Simulation summary

crystal; space group; system; functional; n-type Seebeck coefficient S (CRTA, n = 10²⁰ cm⁻³, T = 300 K) [uV/K]; p-type Seebeck coefficient S (CRTA, p = 10²⁰ cm⁻³, T = 300 K) [uV/K]
BaSi2-type barium digermanide; -; temperature: 300, doping: 20; a constant relaxation time in r2SCAN with spin-orbit coupling; -167; 113
CoGa3; P42/mnm; temperature: 300, doping: 20; a constant relaxation time in r2SCAN with spin-orbit coupling; -5; -6